| compound | case | theory | result |
|---|---|---|---|
| WO₃(H₂SiO₄)(H₂O)²⁻ ion in water solution | octahedral, singlet, ligand bound by 2 O, protonated at O ×2; ligand, in any protonation state: silicate | B3LYP-D4/C-PCM with 12 explicit outer waters | mean W–O_ligand bond distance 2.178 Å; mean W–oxo bond distance 1.776 Å; average W–OH₂ bond length 2.439 Å; hydrogen-bond number N_HB (donor: solute, acceptor: outer waters) 2; number of H-bonds accepted from outer-shell waters 10 |
| water-solvated [WO(O₂)(OH)₂(H₂O)₂] complex | pentagonal bipyramidal, singlet, ligand bound by 2 O; ligand, in any protonation state: peroxide | B3LYP-D4/C-PCM with 12 explicit outer waters | mean W–O_ligand bond distance 1.969 Å; mean W–oxo bond distance 1.739 Å; average W–OH bond length 1.964 Å; average W–OH₂ bond length 2.192 Å; hydrogen-bond number N_HB (donor: solute, acceptor: outer waters) 5; number of H-bonds accepted from outer-shell waters 5 |
| water-solvated [WO₂(H₃SiO₄)₂(H₂O)₂] complex | octahedral, singlet, ligand bound by 2 O, protonated at O ×6; ligand, in any protonation state: silicate | B3LYP-D4/C-PCM with 12 explicit outer waters | mean W–O_ligand bond distance 1.928 Å; mean W–oxo bond distance 1.743 Å; average W–OH₂ bond length 2.312 Å; hydrogen-bond number N_HB (donor: solute, acceptor: outer waters) 5; number of H-bonds accepted from outer-shell waters 7 |